## O-precovered Ru(0001) (0.25 ML, hcp sites, 2×2), Si atom (bonded to 3 H and N, and to Ru of the surface) of intact adsorbed SiH3(NEt2), adsorbate coverage of 0.99 per nm²
r²SCAN+rVV10 results
remark: at best metastable, as a reacted form is lower
smallest bonded Si–H distance: 1.48 angstrom
longest Si-H bond distance: 1.62 angstrom
interatomic distance between bonded Si and N atoms: 1.70 angstrom
interatomic distance of the Si-Ru bond (adsorbate to substrate): 2.90 angstrom
height relative to the topmost heavy atom of the surface before adsorption: 1.7 angstrom